Calculated properties

ligand-elimination step Ru(CH<sub>2</sub>CHCH<sub>2</sub>)* + H* → Ru* + CH<sub>3</sub>CHCH<sub>2</sub>* on Ru(0001) by rev-vdW-DF2 (remark: the saddle is only one stage's, and another may be higher; DFT didn't follow the whole path) => Ru–C distance in the transition state, breaking bond 2.80 Å, C···H distance in the TS geometry (bond making) 1.12 Å, TS imaginary mode frequency with a frozen slab (absolute value) 90 1/cm, net Bader charge of the adsorbate at the transition state -0.27 e, ZPE correction to the forward barrier 0.03 eV
the reaction RuCl2(CO)* → RuCl2* + CO* on Ru/Si-terminated CsCl-type RuSi(110) by rev-vdW-DF2 => Ru–C distance in the transition state, breaking bond 2.13 Å, TS imaginary mode frequency with a frozen slab (absolute value) 88 1/cm, net Bader charge of the adsorbate at the transition state -1.11 e, ZPE correction to the forward barrier -0.04 eV